Calculated properties

r2SCAN run on KY₂CuS₄ (space group Cmcm) finished: vibrational frequency with the highest IR intensity = 201 1/cm, IR intensity of the most intense mode = 990 km/mol, infrared intensity sum = 3355 km/mol, maximum polar-mode LO frequency ωLO = 341 1/cm
r2SCAN run on La₃Bi₅O₁₂ (space group I-43m) finished: vibrational frequency with the highest IR intensity = 368 1/cm, IR intensity of the most intense mode = 5604 km/mol, infrared intensity sum = 18440 km/mol, maximum polar-mode LO frequency ωLO = 631 1/cm